Task: estimate the r2SCAN + Boltzmann transport with a constant mean free path result for hexagonal TlMo3Te3 (space group P63/m) (r2SCAN structure) (remark: this method missed its lab check; without dispersion, so weakly bound layers or chains may lie too far apart; its Fermi surface is small, so slight doping could change this greatly; so anisotropic that a polycrystal's value can lie far from the mean; numerically unsure, as it hardly conducts in one direction).
Answer: Hall carrier concentration n_H at 295 K (from the magnitude of the mean R_H) 0.0134 ×10²² cm⁻³

Task: estimate the LAK + Boltzmann transport with a constant mean free path result for Rh3In2S2 shandite (r2SCAN structure) (remark: the same calculation in r2SCAN missed its lab check).
Answer: Hall carrier concentration n_H at 295 K (from the magnitude of the mean R_H) 1.18 ×10²² cm⁻³ and Hall mobility at 295 K normalized to a 1 nm mean free path 2.56 cm²/Vs

Q: What does r2SCAN with spin–orbit coupling + Boltzmann transport with a constant mean free path give for cubic Laves phase Al2La (r2SCAN structure) (remark: the same calculation in r2SCAN missed its lab check)?
A: The Hall carrier concentration n_H at 295 K (from the magnitude of the mean R_H) is 1.68 ×10²² cm⁻³ and the Hall mobility at 295 K normalized to a 1 nm mean free path is 2.24 cm²/Vs.

Q: What does r2SCAN + Boltzmann transport with a constant mean free path give for Lu5Ir2 (space group C2/c) (r2SCAN structure, axes b < c < a) (remark: this method missed its lab check)?
A: The Hall carrier concentration n_H at 295 K (from the magnitude of the mean R_H) is 1.16 ×10²² cm⁻³ and the Hall mobility at 295 K normalized to a 1 nm mean free path is 1.71 cm²/Vs.

Q: What does LAK + Boltzmann transport with a constant mean free path give for hexagonal BaGaGe (space group P63/mmc) (r2SCAN structure) (remark: the same calculation in r2SCAN missed its lab check)?
A: The Hall carrier concentration n_H at 295 K (from the magnitude of the mean R_H) is 2.22 ×10²² cm⁻³ and the Hall mobility at 295 K normalized to a 1 nm mean free path is 1.06 cm²/Vs.

Task: estimate the PBEsol + Boltzmann transport with a constant mean free path result for Pd5GaAs (space group P4/mmm) (r2SCAN structure) (remark: the same calculation in r2SCAN missed its lab check).
Answer: Hall carrier concentration n_H at 295 K (from the magnitude of the mean R_H) 39.7 ×10²² cm⁻³ and Hall mobility at 295 K normalized to a 1 nm mean free path 0.0401 cm²/Vs

Task: estimate the PBEsol + Boltzmann transport with a constant mean free path result for hexagonal HfBe5 (space group P6/mmm) (r2SCAN structure) (remark: the same calculation in r2SCAN missed its lab check).
Answer: Hall carrier concentration n_H at 295 K (from the magnitude of the mean R_H) 1.03 ×10²² cm⁻³ and Hall mobility at 295 K normalized to a 1 nm mean free path 3.27 cm²/Vs

Q: What does HSE06 + Boltzmann transport with a constant mean free path give for C14 WBe2 (space group P63/mmc) (r2SCAN structure) (remark: the same calculation in r2SCAN missed its lab check; the mean Hall coefficient's sign depends on the scattering that is assumed)?
A: The Hall carrier concentration n_H at 295 K (from the magnitude of the mean R_H) is 1.10 ×10²² cm⁻³ and the Hall mobility at 295 K normalized to a 1 nm mean free path is 2.85 cm²/Vs.

Q: What does r2SCAN with spin–orbit coupling + Boltzmann transport with a constant mean free path give for cubic Li2AgSn (space group F-43m) (r2SCAN structure) (remark: the same calculation in r2SCAN missed its lab check)?
A: The Hall carrier concentration n_H at 295 K (from the magnitude of the mean R_H) is 2.50 ×10²² cm⁻³ and the Hall mobility at 295 K normalized to a 1 nm mean free path is 2.01 cm²/Vs.

Task: estimate the r2SCAN with spin–orbit coupling + Boltzmann transport with a constant mean free path result for orthorhombic NiBi3 (space group Pnma) (r2SCAN structure, axes b < a < c) (remark: the same calculation in r2SCAN missed its lab check; without dispersion, so weakly bound layers or chains may lie too far apart; so anisotropic that a polycrystal's value can lie far from the mean).
Answer: Hall carrier concentration n_H at 295 K (from the magnitude of the mean R_H) 2.65 ×10²² cm⁻³ and Hall mobility at 295 K normalized to a 1 nm mean free path 0.797 cm²/Vs

Q: What does HSE06 + Boltzmann transport with a constant mean free path give for tetragonal Mo5Ge3 (space group I4/mcm) (r2SCAN structure) (remark: the same calculation in r2SCAN missed its lab check)?
A: The Hall carrier concentration n_H at 295 K (from the magnitude of the mean R_H) is 2.21 ×10²² cm⁻³ and the Hall mobility at 295 K normalized to a 1 nm mean free path is 1.57 cm²/Vs.

Task: estimate the PBEsol + Boltzmann transport with a constant mean free path result for La3Pd5Si (space group Imma) (r2SCAN structure, axes a < c < b) (remark: the same calculation in r2SCAN missed its lab check).
Answer: Hall carrier concentration n_H at 295 K (from the magnitude of the mean R_H) 2.51 ×10²² cm⁻³ and Hall mobility at 295 K normalized to a 1 nm mean free path 0.905 cm²/Vs

Q: What does LAK + Boltzmann transport with a constant mean free path give for tetragonal CsRh2As2 (space group I4/mmm) (r2SCAN structure) (remark: the same calculation in r2SCAN missed its lab check; so anisotropic that a polycrystal's value can lie far from the mean)?
A: The Hall carrier concentration n_H at 295 K (from the magnitude of the mean R_H) is 0.735 ×10²² cm⁻³ and the Hall mobility at 295 K normalized to a 1 nm mean free path is 3.11 cm²/Vs.

Task: estimate the r2SCAN with spin–orbit coupling + Boltzmann transport with a constant mean free path result for Hf3Nb2Ga3 (space group P63/mcm) (r2SCAN structure) (remark: the same calculation in r2SCAN missed its lab check).
Answer: Hall carrier concentration n_H at 295 K (from the magnitude of the mean R_H) 0.808 ×10²² cm⁻³ and Hall mobility at 295 K normalized to a 1 nm mean free path 2.45 cm²/Vs

Q: What does LAK + Boltzmann transport with a constant mean free path give for rhombohedral mercury (space group R-3m) (r2SCAN structure) (remark: the same calculation in r2SCAN missed its lab check; the lattice has imaginary phonons at 295 K in one or more functionals)?
A: The Hall carrier concentration n_H at 295 K (from the magnitude of the mean R_H) is 7.95 ×10²² cm⁻³ and the Hall mobility at 295 K normalized to a 1 nm mean free path is 0.563 cm²/Vs.

Q: What does PBEsol + Boltzmann transport with a constant mean free path give for hexagonal Ni6Si2B (space group P-62m) (r2SCAN structure) (remark: the same calculation in r2SCAN missed its lab check; so anisotropic that a polycrystal's value can lie far from the mean)?
A: The Hall carrier concentration n_H at 295 K (from the magnitude of the mean R_H) is 8.62 ×10²² cm⁻³ and the Hall mobility at 295 K normalized to a 1 nm mean free path is 0.640 cm²/Vs.